Calculated properties

Within r2SCAN+rVV10, the reaction S-S + HCl → S-Cl + H-S of one molecule with one S-S bond in glassy GeS2 (at one 2.05 Å bond picked for a low transition state, with the attacked S bonded to 1 S and 1 Ge, and the leaving S to 1 S and 1 Ge at an angle of 100° to the bond, in the product) (remark: a learned potential made the glass; the attacked bond doesn't fully break) is found to have a net Bader charge of the sulfur atom under attack of -0.11 e, a Bader effective charge of the departing S atom of -0.25 e, a Bader charge on the Cl atom of the molecule of -0.35 e and a transferred-H Bader charge of 0.04 e.

Cu(CF3C(O)CC(CF3)O) adsorbed on Al/Cu-terminated η2-CuAl(001) (axes b < c < a) was studied in r2SCAN+rVV10//rev-vdW-DF2 (remark: the same calculation in rev-vdW-DF2 missed its lab check), where its reaction energy of formation from solid copper and the gases H2O, CH4, HF and H2 equals 9.22 eV.

Within r2SCAN+rVV10, ZB AlN containing 12.5% zinc and 4.17% tungsten (cation basis) (cell and ions relaxed to zero stress, single Al40Zn6W2N48 SQS cell) is found to have a mean net Bader charge of Al of 2.49 e, a mean net Bader charge of Zn of 1.07 e, a mean net Bader charge of W of 2.48 e and a mean net Bader charge of N of -2.31 e.

the reaction Ni(CO)4* → Ni(CO)3* + CO* on Si-terminated NiSi2(111) whose surface already holds 5.2 CH3 per nm² (slab cell with a surface area of 1.15 nm²) was studied in harmonic transition-state theory on r2SCAN+rVV10//rev-vdW-DF2 (remark: the same calculation in rev-vdW-DF2 missed its lab check on clean surfaces' barriers; may be too fast, as any rise to the separated fragments isn't counted), where its log10(k1/s⁻¹), forward step, T = 200 °C equals 7.3, its log10(k1/s⁻¹), forward step, T = 300 °C equals 7.9 and its log10(k1/s⁻¹), forward step, T = 400 °C equals 8.3.

Within HSE06-D3(BJ)//r2SCAN+rVV10 with a ωB97M-V cluster correction, the etch step (*Si)2SiF2 + Cl2(g) → (*Si)SiClF2 + *SiCl (Cl2 breaking the Si-Si back bond; once the site has reacted with 1 F2) on F-terminated Si(100)-(2×1) (one F per dimer atom) (A_cell = 1.18 nm²) (remark: r2SCAN+rVV10 missed its lab check on barriers; a lower path may exist; for an etchant aimed at that atom, though a free one may go elsewhere; the molecule's second half may instead land elsewhere or escape) is found to have an Ea (reverse) of 3.75 eV.

the reaction Co(cyclo[C(CHCH3)CHCHCHCH])(EtCp)* → Co(EtCp)* + cyclo[C(CHCH3)CHCHCHCH]* on Co(0001) was studied in rev-vdW-DF2 (remark: this method missed its lab check; an adsorbate's ring lies on the surface, and has nearly left its metal), where its activation energy from the adsorbed reactant equals 1.04 eV.

gaseous MnCp(CO)2(N2) (name: dicarbonyl(cyclopentadienyl)(dinitrogen)manganese) was studied in binary-encounter-Bethe (BEB) theory on Hartree-Fock orbitals with an ωB97M-V threshold (remark: not checked against measurements), where its σ_ion (total, electron impact, 50 eV) equals 18.8 Å², its σ_ion (total, electron impact, 70 eV) equals 20.9 Å², its σ_ion (total, electron impact, 100 eV) equals 21.2 Å², its σ_ion (total, electron impact, 200 eV) equals 18.0 Å², its σ_ion (total, electron impact, 500 eV) equals 11.2 Å² and its σ_ion (total, electron impact, 1000 eV) equals 6.97 Å².

Within optB86b-vdW, AbC/AbC-stacked SnSSe over SnS2 (S, Sn and Se planes from the bottom up) (bottom-up stacking notation, uppercase anions, strained into a commensurate 1×1 cell) (remark: not checked against measurements; sensitive to the choice of valence shells) is found to have a spacing of the atomic planes bounding the van der Waals gap of 2.872 Å.

Within HSE06-D3(BJ)//r2SCAN+rVV10, the reaction SiH(NMe2)3 → SiH(NMe2)2* + NMe2* (dissociative adsorption) on bare monoclinic ZrO2(-111) (A_cell = 1.33 nm²) is found to have a theoretical band gap of the thin slab before the reaction step (surface states included) of 5.25 eV, an E_HOMO − E_vac of the slab before the reaction step of -7.57 eV, an energy of the slab's lowest unoccupied state relative to the vacuum level before reaction of -2.32 eV and a theoretical thin-slab band gap including surface states with the products adsorbed of 3.42 eV.

Within TASK on r2SCAN geometries, heavily doped AlP (F-43m) with 1.56% substitution of Al by C ([C] = 3.8×10²⁰ cm⁻³) (without spin-orbit coupling, periodic arrangement of neutral dopant atoms, undoped bulk r2SCAN cell dimensions) (remark: not checked against measurements; other states lie between the host-like edges) is found to have a theoretical shift in bandgap energy from the undoped to the doped crystal (host-like band edges) of -0.026 eV.

Within PBEsol on HSE06 geometries, a complex of a Cd atom occupying a Ga lattice site and a Zn atom occupying a Ga lattice site in zinc-blende gallium phosphide (q = -1, S = 1/2, approximate Cs symmetry) is found to have a net spin magnetization summed over all Cd sites of 0.04 electrons, a net spin magnetization summed over all Ga sites of 0.10 electrons, a net spin magnetization summed over all P sites of 0.84 electrons and a net spin magnetization summed over all Zn sites of 0.03 electrons.

Within HSE06 ΔSCF on r2SCAN+rVV10 geometries, a surface F atom (bonded to Al; 0.1 Å below the adsorbate-free surface's top heavy atom; one of 2 alike) beside reacted SiH2Cl2 (split into ClH2Si (on Al and F) and Cl (on Al)) on AlN(0001) surface with three F atoms per four surface Al atoms (adsorbed at an areal density of 1.00/nm²) (remark: its lab check passed, but had no case like this; the slab has an unscreened polarization field; the slab's own field lowers the top's lines by roughly 0.55 eV against the substrate's; other products may be lower) is found to have a F 1s binding energy (referenced to the vacuum level of the adsorbate-free surface, calibrated to one measured line) of 690.56 eV.

the dissociation step Al(CH3CH(CH2)CH3)2Cl(ad) → Al(CH3CH(CH2)CH3)2(ad) + Cl(ad) on the Al/Ru-terminated RuAl(110) slab was studied in harmonic transition-state theory on optB88-vdW//rev-vdW-DF2 (remark: the same calculation in rev-vdW-DF2 missed its lab check on barriers), where its log10(k1/s⁻¹), forward step, T = 200 °C equals 9.3, its log10(k1/s⁻¹), forward step, T = 300 °C equals 9.9, its log10(k1/s⁻¹), forward step, T = 400 °C equals 10.4, its log10(k_rev/s⁻¹) at 300 °C, per site at unit coverages equals 11.2 and its log10 γ at 300 °C, γ = reaction probability per gas-surface collision equals 0.0.

Substitutional C on the As site at the As-core 90° Shockley partial in boron arsenide (F-43m, #216) (Burgers vector 1/6⟨112⟩, line along ⟨110⟩, glide plane (111), core structure: glide set, with the double-period reconstruction, one defect per 13.5 Å of line) was studied in HSE06 on r2SCAN geometries (remark: the same calculation in r2SCAN missed its lab check in Si; includes the potential of a charged line, which depends on the cell), where its Eb to the dislocation (Eb > 0 attractive), EF − E_VBM = 0.13 eV equals 1.31 eV and its Eb to the dislocation (Eb > 0 attractive), EF − E_VBM = 0.89 eV equals 1.31 eV.

Within PBEsol on HSE06 geometries, Mg on C's site next to Sn on C's site in C (Fd-3m) (charge +1, spin 1/2, about Cs symmetry, nucleus: Sn with 6 C at 1.97 to 2.31 Å and 1 Mg at 2.26 Å, part of the defect, 1.99 Å from the atom with the most spin) is found to have a Voronoi spin population of the atom of 0.022 electrons.

The reaction Al(HCOO)2* + F* + HCOOH(g) → Al(HCOO)3* + HF(g) at a top Al atom (originally bonded to 5 F) on α-AlF3(11-20) slab (1.39 nm² slab cell) was studied in RPBE//r2SCAN+rVV10 (remark: not checked against measurements; a state may be metastable), where its ΔE_uptake of the ligand equals 0.40 eV.

Within DD-RSH-CAM, a Ce atom occupying a Si lattice site in zirconium silicate (I4_1/amd, #141) is found to have a shortest Ce–O separation, defect charge -1 of 2.11 Å, a displacement of Ce from the lattice site in charge state -1 of 0.72 Å, a shortest Ce–O separation, defect charge -2 of 2.11 Å, a displacement of Ce from the lattice site in charge state -2 of 0.84 Å, a shortest Ce–O separation, defect charge -3 of 2.12 Å and a displacement of Ce from the lattice site in charge state -3 of 0.94 Å.

Within DFT (r2SCAN), an H atom (of a hydroxyl; nearest O at 1.000 and 1.56 Å; its O has Zn at 2.01 Å (which has 4 O), In at 2.08 Å (5 O), Zn at 2.30 Å (5 O)) at interstitial H (charge -1; as a hydroxyl; nearest metals Zn at 2.5 Å, Zn at 2.6 Å, In at 2.7 Å, In at 2.7 Å and In at 2.8 Å) in amorphous In-Zn mixed oxide with a molar In-to-Zn ratio of 5:1 (remark: such values missed their lab check, which had only other elements; a learned potential made the glass; it may ionize in a larger cell; metals trap two of the electrons, and in HSE06 such forms are almost never as stable as charge +1) is found to have a ²H QCC (C_Q) of 0.184 MHz and an asymmetry parameter η of the electric field gradient tensor of 0.05.

Within B3LYP-D4/C-PCM with 12 explicit outer waters, aqueous [Cu(C3H4N2)3]⁺ (trigonal planar, singlet, ligand bound by 3 ring N, protonated at ring N ×3; ligand, in any protonation state: imidazole) is found to have a dav(Cu–N_ring) of 2.003 Å, a number of hydrogen bonds donated to outer-sphere water molecules of 3 and a number of H-bonds accepted by the solute from the outer waters of 1.

A Cd atom occupying a Sn lattice site in rutile tin dioxide (P4_2/mnm, #136) (charge 0, spin 1, about D2h symmetry, nucleus: O with 2 Sn at 2.04 Å and 1 Cd at 2.12 Å, 3.02 Å from the atom with the most spin, mean of 2 alike) was studied in r2SCAN on HSE06 geometries, where its CQ(¹⁷O) equals 7.91 MHz and its Voronoi spin population of the atom equals 0.212 electrons.

Within r2SCAN molecular dynamics, the recoil ejection of H2O from the surface of initially bare amorphous HfO2, then with 5.0 HBr per nm² added (outward momentum normal to the surface imparted to the entire H2O moiety, attached via 1 O–Hf bond with its O lying 3.60 Å beneath the topmost atom, 1.19 nm² simulation cell, 0 K) (remark: not checked against measurements; may be off, as the trajectory didn't conserve energy well; a learned potential made the glass) is found to have an estimated residual outward kinetic energy of H2O after escape, for a recoil energy of 4.162 eV of 0.07 eV.

Within DFT (r2SCAN), an In atom (bonded to 6 O; 3.97 Å from the defect) at an O vacancy holding one H (charge +1; as H on metal; the missing O was bonded to 1 In, 2 Ga and 1 Zn; nearest metals Ga at 1.8 Å, Zn at 1.8 Å, In at 2.2 Å, Ga at 2.9 Å and In at 3.7 Å) in amorphous oxide with a metal composition of In:Ga:Zn = 2:1:1 (remark: such values missed their lab check, which had only other elements; a learned potential made the glass) is found to have a ¹¹⁵In NQCC (C_Q) of 138 MHz and an asymmetry parameter η of the electric field gradient tensor of 0.48.

Within DFT (r2SCAN), a freestanding 3.66-nm-thick (001)-oriented thin film of zirconium trialuminide (I4/mmm, #139) (D0_23, 25 layers, both faces aluminum-terminated, cutting plane 2.14 Å above the next aluminum/zirconium layer) is found to have an optimized spacing between layers 1 and 2, counted from the top surface of 2.087 Å, an optimized spacing between layers 2 and 3, counted from the top surface of 0.052 Å and an optimized spacing between layers 3 and 4, counted from the top surface of 2.060 Å.

Within DFT (r2SCAN), an O atom (bonded to 4 Zn at 1.90 to 2.32 Å) in amorphous Ga-Zn oxide (Ga:Zn = 1:5) (defect-free, quenched sample 3) (remark: such values missed their lab check; a learned potential made the glass) is found to have a ¹⁷O quadrupolar coupling constant C_Q of 2.83 MHz and an asymmetry parameter η of the electric field gradient tensor of 0.35.

Within ωB97M-V/SMD//B3LYP-D4, aqueous H2O2 with HCl oxidizing the Ge-Ge bond of the germanium model cluster Ge(GeH3)2(OH)-GeH3 (3 additional explicit water molecules, 1 M preassociated etchant, single-step oxidation) (remark: this method missed its lab check; ωB97M-V's barriers for Ge and SiGe are far above those from measured etch rates) is found to have a gas-phase electronic energy component of the Gibbs free energy of activation at 25 °C of 40.2 kJ mol⁻¹, a continuum solvation contribution to the Gibbs energy of activation at 25 °C of 28.0 kJ mol⁻¹, a zero-point correction to the Gibbs free energy barrier at 25 °C of 1.7 kJ mol⁻¹, a ΔH_therm contribution to ΔG‡(25 °C) of -0.6 kJ mol⁻¹ and an entropic component of the activation free energy (−TΔS, 25 °C) of 58.9 kJ mol⁻¹.

Within harmonic transition-state theory on rev-vdW-DF2, N2O* → N2* + O* on Mo(110) precovered with 1.8 CH2CHCHCH2/nm² (slab cell with a surface area of 1.12 nm²) (remark: this method missed its lab check on clean surfaces' barriers; the layer rearranges into a higher form than its reference, and a lower one may exist; an adsorbed state may be short-lived; it may split as it lands; the layer has a lower arrangement that the search missed; no saddle, as the path falls straight to the products) is found to have a log10(k1/s⁻¹), forward step, T = 200 °C of 13.0, a log10(k1/s⁻¹), forward step, T = 300 °C of 13.1 and a log10(k1/s⁻¹), forward step, T = 400 °C of 13.1.

Mg at the Σ5 (001) twist grain boundary in fcc Ir (1.35 solute atoms per nm²) was studied in RPBE (remark: the same calculation in r2SCAN missed its lab check), where its solute segregation energy from its most stable site in bulk Ir to the most favourable segregation site (negative for exothermic segregation) equals -0.53 eV.

Within harmonic transition-state theory on rev-vdW-DF2, the reaction Al(CH3CH(CH2)CH3)3Cl* + TiCpCl2* → Al(CH3CH(CH2)CH3)2Cl* + Ti(CH3CH(CH2)CH3)CpCl2* on Al-terminated Al3Ti(110) (remark: this method missed its lab check on barriers; an adsorbate's ring lies on the surface, and has nearly left its metal; further bonds break past the saddle) is found to have a log10(k_rev/s⁻¹) at 300 °C, per site at unit coverages of -0.5.

An ordered monolayer of the phosphonic acid C6H2F5O3P (R-PO(OH)2 → RPO3H* + ½ H2, R = pentafluorophenyl) on clean Al(111) was studied in rev-vdW-DF2 (remark: this kind of calculation missed its lab check), where its most favourable monolayer density in terms of energy per molecule (of 2.9, 3.63 and 4.15) equals 3.63 molecules/nm².

A complex of Si on the C site and the C self-interstitial in 4H-silicon carbide (4H polytype, charge +1, spin 1/2, on the quasi-cubic site of C, about Cs symmetry, nucleus: C with 1 C at 1.43 Å and 3 Si at 1.80 to 1.91 Å, part of the defect and with the most spin) was studied in r2SCAN on HSE06 geometries (remark: this charge is never the stable one), where its Voronoi spin population of the atom equals 0.563 electrons.

the vapor-phase conversion of TiF4 and SnCl4 into TiClF3 and SnCl3F by exchange of ligands was studied in transition-state theory with Eckart tunneling on CCSD(T)//ωB97X-D3(BJ) (remark: not checked against measurements; its basis overbinds saddles with such heavy atoms, so the barrier is probably too low), where its log10 rate constant (cm3 molecule-1 s-1, 100 °C, high-P limit) equals -17.7, its log10 rate constant (cm3 molecule-1 s-1, 200 °C, high-P limit) equals -16.9, its log10 rate constant (cm3 molecule-1 s-1, 300 °C, high-P limit) equals -16.4 and its log10 rate constant (cm3 molecule-1 s-1, 400 °C, high-P limit) equals -16.0.

cubic SrTiO3 (Pm-3m) with Nb on 12.5% of the Ti sites (2.1×10²¹ cm⁻³) (periodic array of neutral dopants, at the undoped r2SCAN lattice, no spin-orbit coupling) was studied in DFT (r2SCAN) (remark: not checked against measurements; forms that distort the whole host were lower), where its ΔE_VBM (doped minus undoped, host cores aligned) equals -0.165 eV, its spectral weight PKm(k) of the valence band edge state equals 100 %, its projection of the VBM state onto Nb equals 0.0 %, its host-core-aligned shift of the conduction band minimum (CBM) with doping equals -0.020 eV, its retained spectral weight at the conduction band minimum (CBM) equals 88 % and its proportion of the CBM wavefunction residing on Nb equals 18 %.